ThZn4Ga3 (space group P4/mmm)
functional: r2SCAN
mean Bader charge (Th): 1.68 e
mean Bader charge (Zn): -0.04 e
mean Bader charge (Ga): -0.51 e

C11H15N5O3S (space group P21)
functional: r2SCAN+rVV10
mean Bader charge (C): 0.55 e
mean Bader charge (H): 0.19 e
mean Bader charge (O): -1.15 e
mean Bader charge (N): -1.11 e
mean Bader charge (S): 0.12 e